First-principles data

HSE predicts that the Cd_Ga–Mn_Ga pair in GaN (charge -1, spin 2, about Cs symmetry, nucleus: Ga with 4 N at 1.91 to 1.95 Å, 3.21 Å from the atom with the most spin, mean of 2 alike) (remark: the isotropic part lacks core polarization) has an A_iso(⁶⁹Ga) of 10.4 MHz and an anisotropic part (A∥ − a_iso)/2 of the ⁶⁹Ga hyperfine interaction of 0.74 MHz.